Computed values

compound & symmetry & method & result \\
\hline
wallisite (TlPbCuAs2S5) & - & r²SCAN & Tl 6s orbital occupancy per atom 1.9; occupied Tl 6s band center relative to the valence band maximum -4.61 eV; Tl 6p orbital occupancy per atom 0.9; Pb 6s orbital occupancy per atom 1.9; occupied Pb 6s band center relative to the valence band maximum -7.19 eV; Pb 6p orbital occupancy per atom 1.5 \\
Pd$_2$Zn$_2$In & P4/mbm & r²SCAN & In 5p orbital occupancy per atom 2.4; E$_F$-referenced center of mass of the occupied In 5p partial DOS -3.63 eV \\
Sc$_6$SbS$_5$ & C2/m & r²SCAN & S 3p orbital occupancy per atom 4.8; E$_F$-referenced center of mass of the occupied S 3p partial DOS -5.52 eV \\
V$_2$OF$_5$ & P1 & r²SCAN+U & V 3d orbital occupancy per atom 2.9; occupied V 3d band center relative to the valence band maximum -3.17 eV; O 2p orbital occupancy per atom 4.6; occupied O 2p band center relative to the valence band maximum -3.88 eV; F 2p orbital occupancy per atom 5.6; occupied F 2p band center relative to the valence band maximum -5.01 eV \\
Bi$_3$AsS$_6$ & Cmc2$_1$ & r²SCAN+rVV10 & S 3p orbital occupancy per atom 4.6; occupied S 3p band center relative to the valence band maximum -2.34 eV \\
Tl2Co(H2P2O7)2·2H2O & P-1 & r²SCAN+U & H 1s orbital occupancy per atom 0.4; occupied H 1s band center relative to the valence band maximum -7.95 eV; P 3p orbital occupancy per atom 1.1; occupied P 3p band center relative to the valence band maximum -6.27 eV; O 2p orbital occupancy per atom 5.0; occupied O 2p band center relative to the valence band maximum -3.95 eV \\
Ca$_2$RhAu & P4/mmm & r²SCAN & Rh 4d orbital occupancy per atom 9.0; E$_F$-referenced center of mass of the occupied Rh 4d partial DOS -1.65 eV; Au 5d orbital occupancy per atom 9.9; E$_F$-referenced center of mass of the occupied Au 5d partial DOS -4.79 eV \\
Ti$_3$IrTe$_6$ & R$\bar{3}$ & r²SCAN & Te 5p orbital occupancy per atom 4.3; E$_F$-referenced center of mass of the occupied Te 5p partial DOS -3.58 eV \\
Ca$_2$Pt$_3$Sn$_5$ & Pnma & r²SCAN & Pt 5d orbital occupancy per atom 9.1; E$_F$-referenced center of mass of the occupied Pt 5d partial DOS -3.65 eV; Sn 5s orbital occupancy per atom 1.5; E$_F$-referenced center of mass of the occupied Sn 5s partial DOS -7.53 eV; Sn 5p orbital occupancy per atom 2.8; E$_F$-referenced center of mass of the occupied Sn 5p partial DOS -3.33 eV \\
PdPtCu$_2$ & Cmmm & r²SCAN & Pd 4d orbital occupancy per atom 9.5; E$_F$-referenced center of mass of the occupied Pd 4d partial DOS -2.53 eV; Pt 5d orbital occupancy per atom 9.2; E$_F$-referenced center of mass of the occupied Pt 5d partial DOS -3.01 eV; Cu 3d orbital occupancy per atom 9.7; E$_F$-referenced center of mass of the occupied Cu 3d partial DOS -2.23 eV \\
RbKGa$_2$F$_8$ & I$\bar{4}$ & r²SCAN & Rb 4p orbital occupancy per atom 6.0; occupied Rb 4p band center relative to the valence band maximum -5.65 eV; K 3p orbital occupancy per atom 6.0; occupied K 3p band center relative to the valence band maximum -8.47 eV; Ga 4s orbital occupancy per atom 0.4; occupied Ga 4s band center relative to the valence band maximum -3.80 eV \\
ordered Ba$_{0.5}$Sr$_{0.5}$Pt & P$\bar{6}$m2 & r²SCAN & Ba 5p orbital occupancy per atom 6.0; E$_F$-referenced center of mass of the occupied Ba 5p partial DOS -13.72 eV; Pt 5d orbital occupancy per atom 9.4; E$_F$-referenced center of mass of the occupied Pt 5d partial DOS -2.88 eV \\
Ba2ScAlS5 & No. 36 & r²SCAN+rVV10 & Ba 5p orbital occupancy per atom 6.0; occupied Ba 5p band center relative to the valence band maximum -11.54 eV; Sc 3d orbital occupancy per atom 1.6; Al 3p orbital occupancy per atom 1.7; S 3p orbital occupancy per atom 5.1; occupied S 3p band center relative to the valence band maximum -1.59 eV \\
Tl$_2$ScPuS$_4$ & P2/m & r²SCAN+rVV10 & Tl 6s orbital occupancy per atom 1.9; occupied Tl 6s band center relative to the valence band maximum -5.06 eV; Tl 6p orbital occupancy per atom 0.9; Sc 3d orbital occupancy per atom 1.6; Pu 6d orbital occupancy per atom 2.1; Pu 5f orbital occupancy per atom 5.3 \\
Li$_2$ZrP$_2$ & P$\bar{3}$m1 & r²SCAN & Zr 4d orbital occupancy per atom 2.8; P 3p orbital occupancy per atom 4.3; E$_F$-referenced center of mass of the occupied P 3p partial DOS -2.71 eV \\
B2 LiPd & - & r²SCAN & Pd 4d orbital occupancy per atom 9.6; E$_F$-referenced center of mass of the occupied Pd 4d partial DOS -2.24 eV \\
RhAg$_2$Zn$_3$ & Cmmm & r²SCAN & Rh 4d orbital occupancy per atom 8.8; E$_F$-referenced center of mass of the occupied Rh 4d partial DOS -2.39 eV; Ag 4d orbital occupancy per atom 9.9; E$_F$-referenced center of mass of the occupied Ag 4d partial DOS -5.51 eV; Zn 3d orbital occupancy per atom 10; E$_F$-referenced center of mass of the occupied Zn 3d partial DOS -7.66 eV \\
Ga(NH3)F3 & Aem2 & r²SCAN+rVV10 & Ga 4s orbital occupancy per atom 0.5; occupied Ga 4s band center relative to the valence band maximum -5.24 eV; Ga 4p orbital occupancy per atom 0.6; occupied Ga 4p band center relative to the valence band maximum -3.07 eV; N 2p orbital occupancy per atom 4.3; occupied N 2p band center relative to the valence band maximum -3.46 eV \\
NpNi$_2$Si$_2$ & I4/mmm & r²SCAN & Np 6d orbital occupancy per atom 2.8; E$_F$-referenced center of mass of the occupied Np 6d partial DOS -3.22 eV; Np 5f orbital occupancy per atom 4.0; E$_F$-referenced center of mass of the occupied Np 5f partial DOS -0.75 eV; Ni 3d orbital occupancy per atom 8.8; E$_F$-referenced center of mass of the occupied Ni 3d partial DOS -2.32 eV \\
Cs$_3$CdH$_5$ & I4/mcm & r²SCAN & Cs 5p orbital occupancy per atom 6.0; occupied Cs 5p band center relative to the valence band maximum -8.60 eV; Cd 4d orbital occupancy per atom 10; occupied Cd 4d band center relative to the valence band maximum -7.70 eV; H 1s orbital occupancy per atom 1.6; occupied H 1s band center relative to the valence band maximum -1.77 eV \\
La$_3$Rh$_4$Ga$_2$ & C2/m & r²SCAN & Ga 4s orbital occupancy per atom 1.2; E$_F$-referenced center of mass of the occupied Ga 4s partial DOS -6.94 eV; Ga 4p orbital occupancy per atom 2.0; E$_F$-referenced center of mass of the occupied Ga 4p partial DOS -2.79 eV \\
RbNI & P21/c & r²SCAN+rVV10 & Rb 4p orbital occupancy per atom 6.0; occupied Rb 4p band center relative to the valence band maximum -9.50 eV; N 2p orbital occupancy per atom 3.0; occupied N 2p band center relative to the valence band maximum -6.35 eV; I 5p orbital occupancy per atom 5.8; occupied I 5p band center relative to the valence band maximum -0.36 eV \\
Sr2IrCu3Ge4 & P-4m2 & r²SCAN & Ge 4p orbital occupancy per atom 3.3; E$_F$-referenced center of mass of the occupied Ge 4p partial DOS -3.20 eV \\
C$_4$H$_4$O$_5$N & P$\bar{1}$ & r²SCAN+rVV10 & N 2p orbital occupancy per atom 3.4; occupied N 2p band center relative to the valence band maximum -3.77 eV \\
CeI2Br6 & No. 15 & r²SCAN+rVV10 & Ce 5d orbital occupancy per atom 2.0; Ce 4f orbital occupancy per atom 1.0; occupied Ce 4f band center relative to the valence band maximum -1.73 eV; I 5p orbital occupancy per atom 4.8; occupied I 5p band center relative to the valence band maximum -1.60 eV; Br 4p orbital occupancy per atom 5.2 \\
Y$_6$Ge$_2$PSe$_3$ & C2/m & r²SCAN & Y 4d orbital occupancy per atom 2.0; Ge 4s orbital occupancy per atom 1.3; E$_F$-referenced center of mass of the occupied Ge 4s partial DOS -8.25 eV; Ge 4p orbital occupancy per atom 3.3; E$_F$-referenced center of mass of the occupied Ge 4p partial DOS -1.76 eV; P 3p orbital occupancy per atom 4.0 \\
Fe$_2$CoInN & P4/mmm & r²SCAN & Fe 3d orbital occupancy per atom 6.7; E$_F$-referenced center of mass of the occupied Fe 3d partial DOS -2.74 eV; Co 3d orbital occupancy per atom 7.8; E$_F$-referenced center of mass of the occupied Co 3d partial DOS -2.39 eV; In 5s orbital occupancy per atom 1.2; E$_F$-referenced center of mass of the occupied In 5s partial DOS -7.45 eV \\
K$_7$BiO$_2$ & Cmmm & r²SCAN+rVV10 & K 3p orbital occupancy per atom 5.9; occupied K 3p band center relative to the valence band maximum -14.82 eV; Bi 6s orbital occupancy per atom 1.8; occupied Bi 6s band center relative to the valence band maximum -9.27 eV; Bi 6p orbital occupancy per atom 4.6; occupied Bi 6p band center relative to the valence band maximum -0.66 eV \\
C$_{36}$H$_{30}$N$_4$ & P$\bar{1}$ & r²SCAN+rVV10 & C 2p orbital occupancy per atom 2.8; occupied C 2p band center relative to the valence band maximum -4.94 eV; H 1s orbital occupancy per atom 0.7; occupied H 1s band center relative to the valence band maximum -5.05 eV; N 2p orbital occupancy per atom 3.4; occupied N 2p band center relative to the valence band maximum -3.94 eV \\
La$_2$Ni$_2$Zn$_{15}$ & R$\bar{3}$m & r²SCAN & La 5d orbital occupancy per atom 3.2; E$_F$-referenced center of mass of the occupied La 5d partial DOS -2.02 eV; La 4f orbital occupancy per atom 0.2; E$_F$-referenced center of mass of the occupied La 4f partial DOS -1.57 eV; Ni 3d orbital occupancy per atom 9.0; E$_F$-referenced center of mass of the occupied Ni 3d partial DOS -1.41 eV \\
Ca3Au2Ge3 & Cmcm & r²SCAN & Au 5d orbital occupancy per atom 9.7; E$_F$-referenced center of mass of the occupied Au 5d partial DOS -4.99 eV; Ge 4s orbital occupancy per atom 1.6; E$_F$-referenced center of mass of the occupied Ge 4s partial DOS -8.39 eV; Ge 4p orbital occupancy per atom 3.6; E$_F$-referenced center of mass of the occupied Ge 4p partial DOS -2.44 eV \\
La$_2$Ni$_7$ & R$\bar{3}$m & r²SCAN & La 5d orbital occupancy per atom 2.6; E$_F$-referenced center of mass of the occupied La 5d partial DOS -2.85 eV; La 4f orbital occupancy per atom 0.3; E$_F$-referenced center of mass of the occupied La 4f partial DOS -1.87 eV; Ni 3d orbital occupancy per atom 8.8; E$_F$-referenced center of mass of the occupied Ni 3d partial DOS -1.87 eV \\